Task: estimate the PBEsol ΔSCF on r2SCAN geometries result for substitutional Sn adjacent to an interstitial Na atom (Sn_Si–Na_i) in Si (silicon) (charge +1, atom: Sn with 4 Si at 2.52 to 2.62 Å and 1 Na at 2.83 Å, part of the defect) (remark: such values missed their lab check, which had only other elements; one k-point can split like atoms by about 0.3 eV).
Answer: core-level Sn 3d binding-energy shift (relative to Sn on Si's site at charge 0) 0.37 eV

Q: What does HSE06 ΔSCF on HSE06+D3(BJ) geometries give for a Sn atom (bonded to 4 O at 2.21 to 2.29 Å; 1.7 Å into the SnO from the interface) in a stack of SnO(001) capped with amorphous Al2O3 (remark: atoms' shifts narrowly missed their lab check; one small model of the interface)?
A: The core-level Sn 3d binding-energy shift (relative to the mean line inside the SnO) is 0.11 eV.

Q: What does r2SCAN ΔSCF give for an interstitial H atom (H_i) in romarchite (tin monoxide) (charge +1, atom: Sn with 3 O at 2.12 to 2.19 Å, 4.1 Å from the defect) (remark: such values missed their lab check, which had only other elements)?
A: The core-level Sn 3d binding-energy shift (relative to the perfect crystal) is 0.20 eV, the initial-state part of the Sn 3d shift (relative to the perfect crystal) is 0.41 eV and the final-state (screening) part of the Sn 3d shift (relative to the perfect crystal) is -0.21 eV.

Task: estimate the HSE06 ΔSCF on r2SCAN geometries result for Al on Hf's site next to Sn on Hf's site in monoclinic HfO2 in P21/c (charge -1, atom: Sn with 7 O at 2.04 to 2.60 Å, part of the defect) (remark: such values missed their lab check, which had only other elements).
Answer: core-level Sn 3d binding-energy shift (relative to Sn on Hf's site at charge 0) -0.10 eV

Task: estimate the r2SCAN ΔSCF result for Mg on Zn's site next to Sn on In's site in InGaZnO4 in P2/m (Ga and Zn ordered in rows, charge +1, on the In site with 6 O at 2.17 to 2.23 Å, atom: Sn with 6 O at 2.08 to 2.13 Å, part of the defect) (remark: such values missed their lab check, which had only other elements).
Answer: core-level Sn 3d binding-energy shift (relative to Sn on Ga's site at charge +1) -0.28 eV, initial-state part of the Sn 3d shift (relative to Sn on Ga's site at charge +1) -0.26 eV and final-state (screening) part of the Sn 3d shift (relative to Sn on Ga's site at charge +1) -0.02 eV

Task: estimate the r2SCAN ΔSCF result for substitutional Sn adjacent to a C vacancy (Sn_C–v_C) in cubic diamond (carbon) (charge -2, atom: Sn with 14 C at 2.08 to 2.70 Å, part of the defect) (remark: such values missed their lab check, which had only other elements).
Answer: core-level Sn 3d binding-energy shift (relative to Sn on C's site at charge 0) -2.65 eV, initial-state part of the Sn 3d shift (relative to Sn on C's site at charge 0) -2.81 eV and final-state (screening) part of the Sn 3d shift (relative to Sn on C's site at charge 0) 0.16 eV

Task: estimate the r2SCAN ΔSCF result for Zn-site Mg adjacent to Zn-site Sn (Mg_Zn–Sn_Zn) in ZnO (zinc oxide) (charge +2, atom: Sn with 4 O at 1.97 to 1.99 Å, part of the defect) (remark: such values missed their lab check, which had only other elements).
Answer: core-level Sn 3d binding-energy shift (relative to Sn on Zn's site at charge +2) 0.00 eV, initial-state part of the Sn 3d shift (relative to Sn on Zn's site at charge +2) -0.01 eV and final-state (screening) part of the Sn 3d shift (relative to Sn on Zn's site at charge +2) 0.01 eV

Q: What does r2SCAN ΔSCF give for Sn on Si's site next to a vacancy of O in α-quartz SiO2 in P3221 (charge 0, atom: Sn with 3 O at 1.95 to 1.97 Å and 1 Si at 2.59 Å, part of the defect) (remark: such values missed their lab check, which had only other elements)?
A: The core-level Sn 3d binding-energy shift (relative to Sn on Si's site at charge 0) is -0.68 eV, the initial-state part of the Sn 3d shift (relative to Sn on Si's site at charge 0) is -0.35 eV and the final-state (screening) part of the Sn 3d shift (relative to Sn on Si's site at charge 0) is -0.33 eV.

Q: What does HSE06 ΔSCF on r2SCAN geometries give for Ge-site Sn adjacent to an interstitial H atom (Sn_Ge–H_i) in zincblende SiGe (an ordered alloy, charge -1, atom: Sn with 4 Si at 2.56 to 2.72 Å, part of the defect) (remark: such values missed their lab check, which had only other elements; the reference defect: metastable, as the same atoms form a lower defect; one k-point can split like atoms by about 0.3 eV)?
A: The core-level Sn 3d binding-energy shift (relative to Sn on Ge's site at charge 0) is -0.72 eV.

Task: estimate the HSE06 ΔSCF on r2SCAN geometries result for Cd on Sn's site in rutile SnO2 in P42/mnm (charge -2, atom: Sn with 6 O at 1.99 to 2.09 Å, 3.2 Å from the defect) (remark: such values missed their lab check, which had only other elements).
Answer: core-level Sn 3d binding-energy shift (relative to the perfect crystal) -1.04 eV

Q: What does HSE06 ΔSCF give for a Sn atom (bonded to 6 O at 2.05 to 2.08 Å; 6.5 Å into the rutile SnO2 from the interface) in a stack of amorphous SiO2 on rutile SnO2(101) (remark: atoms' shifts narrowly missed their lab check; one small model of the interface)?
A: The core-level Sn 3d binding-energy shift (relative to the mean line inside the rutile SnO2) is 0.00 eV.

Q: What does HSE06 ΔSCF on r2SCAN geometries give for Ga-site Sn adjacent to interstitial O (Sn_Ga–O_i) in beta-gallium oxide in C2/m (charge -1, on the O site with 3 Ga at 1.84 to 1.94 Å and the Ga site with 6 O at 1.94 to 2.07 Å, atom: Sn with 7 O at 2.06 to 2.21 Å, part of the defect) (remark: such values missed their lab check, which had only other elements)?
A: The core-level Sn 3d binding-energy shift (relative to Sn on Ga's site at charge +1) is -0.95 eV.